First-principles data

amorphous phase of AlN, one H2O molecule, at one cell's lowest site, centred 1.77 Å from the nearest atom of the undisturbed glass, closest contact H to N 1.47 Å, at rest | r2SCAN+rVV10 (remark: a learned potential made the glass; bonds of the glass change; for the intact gas, which may also react with the glass) | net charge of the molecule from Bader analysis -0.27 e | r_max (longest bond in the molecule) 1.052 Å | max. glass-atom displacement 0.79 Å | E_strain (glass) 1.77 eV
hydrogenated amorphous SiCN with 21 atomic percent hydrogen (simulated as Si46N32C26H28), one triplet O2 molecule, at one cell's lowest site, centred 2.15 Å from the nearest atom of the undisturbed glass, closest contact O to H 2.10 Å, at rest | r2SCAN+rVV10 (remark: the glass is a bond-switching model; the search can miss sites where the gas takes an electron or reacts; for the intact gas, which may also react with the glass) | net charge of the molecule from Bader analysis -0.15 e | spin moment on the molecule normalized to the free-molecule value 0.94 | internuclear distance of the molecule's bond 1.238 Å | max. glass-atom displacement 0.11 Å | E_strain (glass) 0.02 eV
sp²-hybridized amorphous BN, one HF molecule, at one cell's bottleneck, centred 1.84 Å from the nearest atom of the undisturbed glass, closest contact H to N 1.88 Å, at the transition state | r2SCAN+rVV10 (remark: the glass is a bond-switching model; for the intact gas, which may also react with the glass; the gas reacts beyond the saddle) | net charge of the molecule from Bader analysis -0.06 e | internuclear distance of the molecule's bond 0.968 Å | max. glass-atom displacement 0.40 Å | E_strain (glass) 0.78 eV
Si30C10O55H30 model of organosilicate glass (SiCOH) with a methyl-to-silicon ratio of 1:3, one H2O molecule, at one cell's lowest site, centred 2.59 Å from the nearest atom of the undisturbed glass, closest contact H to O 2.01 Å, at rest | r2SCAN+rVV10 (remark: the glass is a bond-switching model) | net charge of the molecule from Bader analysis -0.02 e | r_max (longest bond in the molecule) 0.971 Å | max. glass-atom displacement 0.25 Å | E_strain (glass) 0.03 eV
OSG (SiCOH) with a Si-CH2-Si to Si-O-Si ratio of 1:3 (Si32C16O48H32 cell), one N2 molecule, at one cell's bottleneck, in a ring of 7 Si, 1 C and 6 O atoms, centred 1.53 Å from the nearest atom of the undisturbed glass, closest contact N to H 2.38 Å, at the transition state | r2SCAN+rVV10 (remark: the glass is a bond-switching model; the top is approximate, as no saddle converged) | net charge of the molecule from Bader analysis -0.03 e | internuclear distance of the molecule's bond 1.112 Å | max. glass-atom displacement 1.06 Å | E_strain (glass) 0.56 eV
borophosphosilicate glass with a 3:2:14 molar ratio of boron to phosphorus to silicon (model composition Si28B6P4O75), one CH4 molecule, at one cell's bottleneck, in a ring of 7 Si, 1 B, 3 P and 11 O atoms, centred 2.22 Å from the nearest atom of the undisturbed glass, closest contact H to O 2.15 Å, at the transition state | r2SCAN+rVV10 (remark: the glass is a bond-switching model) | net charge of the molecule from Bader analysis 0.01 e | r_max (longest bond in the molecule) 1.090 Å | max. glass-atom displacement 0.67 Å | E_strain (glass) 0.52 eV
densified SiO2 glass, one HCl molecule, at one cell's bottleneck, in a ring of 7 Si and 7 O atoms, centred 1.89 Å from the nearest atom of the undisturbed glass, closest contact H to O 1.53 Å, at the transition state | r2SCAN+rVV10 (remark: the glass is a bond-switching model; for the intact gas, which may also react with the glass) | net charge of the molecule from Bader analysis -0.04 e | internuclear distance of the molecule's bond 1.308 Å | max. glass-atom displacement 0.74 Å | E_strain (glass) 1.43 eV
hydrogenated amorphous carbon (a-C:H) with 36% H (modelled as C96H54), one HF molecule, at one cell's bottleneck, in a ring of 17 C atoms, centred 1.6 Å from the nearest atom of the undisturbed glass, closest contact F to H 1.91 Å, at the transition state | r2SCAN+rVV10 (remark: the glass is a bond-switching model) | net charge of the molecule from Bader analysis -0.07 e | internuclear distance of the molecule's bond 0.954 Å | max. glass-atom displacement 0.55 Å | E_strain (glass) 0.39 eV
amorphous phase of HfSiO4, one N2 molecule, at one cell's bottleneck, centred 1.55 Å from the nearest atom of the undisturbed glass, closest contact N to O 2.42 Å, at the transition state | r2SCAN+rVV10 (remark: a learned potential made the glass; bonds of the glass change; what the saddle joins is unconfirmed; the top is approximate, as no saddle converged) | net charge of the molecule from Bader analysis -0.04 e | internuclear distance of the molecule's bond 1.114 Å | max. glass-atom displacement 0.98 Å | E_strain (glass) 1.05 eV
amorphous phase of Al2SiO5, one H2 molecule, at one cell's lowest site, centred 2.56 Å from the nearest atom of the undisturbed glass, closest contact H to O 2.24 Å, at rest | r2SCAN+rVV10 (remark: a learned potential made the glass) | net charge of the molecule from Bader analysis -0.01 e | internuclear distance of the molecule's bond 0.748 Å | max. glass-atom displacement 0.07 Å | E_strain (glass) 0.02 eV
amorphous phase of Si4O5N2, one CH4 molecule, at one cell's lowest site, centred 3.21 Å from the nearest atom of the undisturbed glass, closest contact H to O 2.49 Å, at rest | r2SCAN+rVV10 (remark: a learned potential made the glass) | net charge of the molecule from Bader analysis -0.01 e | r_max (longest bond in the molecule) 1.092 Å | max. glass-atom displacement 0.03 Å | E_strain (glass) 0.01 eV
Si40O40N18C10H14 model of amorphous SiOCN with 11 at.% hydrogen, one CO molecule, at one cell's bottleneck, in a ring of 7 Si, 2 N and 5 O atoms, centred 1.76 Å from the nearest atom of the undisturbed glass, closest contact C to O 2.35 Å, at the transition state | r2SCAN+rVV10 (remark: the glass is a bond-switching model; for the intact gas, which may also react with the glass) | net charge of the molecule from Bader analysis -0.04 e | internuclear distance of the molecule's bond 1.140 Å | max. glass-atom displacement 1.40 Å | E_strain (glass) 0.89 eV
organosilicate glass (SiCOH) in porous form (methyl:Si = 2:3, cell formula Si27C18O45H54), one Cl2 molecule, at one cell's bottleneck, centred 2.44 Å from the nearest atom of the undisturbed glass, closest contact Cl to H 2.81 Å, at the transition state | r2SCAN+rVV10 (remark: the glass is a bond-switching model; for the intact gas, which may also react with the glass) | net charge of the molecule from Bader analysis 0.01 e | internuclear distance of the molecule's bond 1.979 Å | max. glass-atom displacement 0.55 Å | E_strain (glass) 0.05 eV
phosphosilicate glass with one P to eight Si (modelled as Si32P4O74), one CO molecule, at one cell's bottleneck, in a ring of 9 Si, 1 P and 10 O atoms, centred 2.13 Å from the nearest atom of the undisturbed glass, closest contact C to O 2.47 Å, at the transition state | r2SCAN+rVV10 (remark: the glass is a bond-switching model) | net charge of the molecule from Bader analysis -0.04 e | internuclear distance of the molecule's bond 1.141 Å | max. glass-atom displacement 0.50 Å | E_strain (glass) 0.33 eV
a-Si:H (10% H, H12Si108 cell), one NH3 molecule, at one cell's lowest site, centred 2.58 Å from the nearest atom of the undisturbed glass, closest contact H to H 1.88 Å, at rest | r2SCAN+rVV10 (remark: a learned potential made the glass; bonds of the glass change) | net charge of the molecule from Bader analysis -0.01 e | r_max (longest bond in the molecule) 1.030 Å | max. glass-atom displacement 0.57 Å | E_strain (glass) 0.55 eV
amorphous silicon oxyfluoride (SiOF) whose F atomic fraction is 7% (represented by Si36F8O68), one N2 molecule, at one cell's bottleneck, centred 2.49 Å from the nearest atom of the undisturbed glass, closest contact N to F 2.69 Å, at the transition state | r2SCAN+rVV10 (remark: the glass is a bond-switching model) | net charge of the molecule from Bader analysis 0.00 e | internuclear distance of the molecule's bond 1.112 Å | max. glass-atom displacement 0.64 Å | E_strain (glass) 0.13 eV
OSG (SiCOH) with one methyl group per Si atom (modeled as Si22C22O33H66), one N2 molecule, at one cell's lowest site, centred 1.13 Å from the nearest atom of the undisturbed glass, closest contact N to H 2.70 Å, at rest | r2SCAN+rVV10 (remark: the glass is a bond-switching model) | net charge of the molecule from Bader analysis -0.01 e | internuclear distance of the molecule's bond 1.112 Å | max. glass-atom displacement 3.31 Å | E_strain (glass) 0.05 eV
a-SiOₓ (x = 1.75, Si40O70 model), one H2 molecule, at one cell's bottleneck, in a ring of 7 Si and 5 O atoms, centred 1.91 Å from the nearest atom of the undisturbed glass, closest contact H to O 2.19 Å, at the transition state | r2SCAN+rVV10 (remark: the glass is a bond-switching model) | net charge of the molecule from Bader analysis 0.00 e | internuclear distance of the molecule's bond 0.738 Å | max. glass-atom displacement 0.45 Å | E_strain (glass) 0.19 eV
hydrogenated amorphous silicon carbide (SiC:H) with 42% H (modelled as Si40C44H60), one NO molecule, at one cell's lowest site, centred 2.46 Å from the nearest atom of the undisturbed glass, closest contact O to H 2.46 Å, at rest | r2SCAN+rVV10 (remark: the glass is a bond-switching model; the search can miss sites where the gas takes an electron or reacts) | net charge of the molecule from Bader analysis -0.05 e | spin moment on the molecule normalized to the free-molecule value 0.97 | internuclear distance of the molecule's bond 1.167 Å | max. glass-atom displacement 0.12 Å | E_strain (glass) 0.01 eV